We ran r2SCAN on Ca3Ir2Sn4 in C2/m and found that its interband ε2 (0.5 eV) is 50, its interband ε2 (0.75 eV) is 37, its interband ε2 (1 eV) is 29, its interband ε2 (1.25 eV) is 22, its interband ε2 (1.5 eV) is 20 and its interband ε2 (2 eV) is 12.

When tetragonal ScMgHf$_2$ in No. 99 is calculated with r2SCAN, the resistivity times mean free path along worst axis is 55.3 ×10⁻¹⁶ Ω m².

We ran r²SCAN+rVV10 on monoclinic GdScBr$_6$ in No. 5 and found that its net moment is 0.88 μB per atom.

We ran r²SCAN with spin–orbit coupling on orthorhombic In$_3$AsSe$_2$S in No. 31 and found that its r2SCAN gap with the coupling is 0.54 eV.

When orthorhombic LaY$_2$Ga$_4$ in No. 71 is calculated with r2SCAN, the absorption of a small sphere in water (400 to 700 nm) is 16 μm²/μm³ and the absorption of a small sphere in water (700 to 1350 nm) is 6.1 μm²/μm³.

When monoclinic Rb$_3$FeS$_3$ in No. 14 is calculated with r²SCAN+rVV10, the gap slope with pressure is -3.9 meV/GPa, the computed gap slope with log volume is 0.08 eV, the computed least direct gap slope with log volume is 0.09 eV, the log moment slope with log volume is 0.09 and the hydrostatic bulk modulus is 20.4 GPa.

When Mg15Ag in P-6m2 is calculated with r2SCAN, the electrons per atom (filled shells, Ag 4d) is 9.9 and the band centre from the Fermi level (filled shells, Ag 4d) is -5.15 eV.

We ran r2SCAN on monoclinic AgSn in No. 11 and found that its energy of formation is 0.12 eV per atom.